Crystal & Space group & Case & Method & E_vac − EF [eV] \\
\hline
LaPdGeN & P4/nmm & (100) surface, 7.9 Å film & HISS & 2.68 \\
CuTe₂Zn & P3m1, trigonal & (112̄0) surface plane, 4.1 Å thick & r2SCAN & 5.46 \\
Ca2Ni2Ge & - & (100) film, about 9 Å thick (on the ordered crystal's own axes), with Ba for the outermost Ca & PBEsol & 1.97 \\
CoFeMnNi & P3m1, trigonal & (112̄0) surface plane, 3.7 Å thick & r2SCAN & 3.76 \\
IrNiSe₄ & C2/m, monoclinic & atomically thin sheet, 2-layer slab & rVV10 & 5.43 \\
Au₅Cu & - & (010) slab, t_film ≈ 8 Å, surface ∥ parent {11-20}_hex & PBEsol & 5.09 \\
Cu₃Ni & Pmmn, orthorhombic & (001) surface plane, 8.6 Å thick & r²SCAN+rVV10 & 4.96 \\
CoGeHf & Pnma, orthorhombic & (001) surface plane, 7.1 Å thick & HISS & 3.91 \\
Nb5Cr4Fe & P4/mmm & (101) surface, 9.0 Å film & HSE06 & 3.88 \\
AgCoCu₄ & P4mm, tetragonal & (110) surface plane, 7.3 Å thick & PBEsol & 4.59 \\
Ga₂LaY & P4/mmm, tetragonal & (110) surface plane, 20.5 Å thick & r²SCAN+SOC & 3.22 \\
CuTa₅ & C2/m, monoclinic & (110) surface plane, 12.8 Å thick & r²SCAN+SOC & 3.86 \\